Calculated properties

Within r2SCAN, Ga₂PdIr₂MnTi₂ in P4̄m2 is found to have a cell volume per atom of 14 Å³ per atom.